Computed values

a free-standing (001) film of 6 cation layers cut from monoclinic (P21/c) HfO2 (2×1 cell, bare, doped with 2 Y for Hf and 1 O vacancy per 53 Å² cell, dopants in the outermost cation layer) was studied in one-shot HSE06 on r²SCAN+rVV10 orbitals and geometries (remark: not checked against measurements), where its dissolution energy of bixbyite Y2O3 with displaced host cations forming monoclinic HfO2 equals -0.127 eV per Y.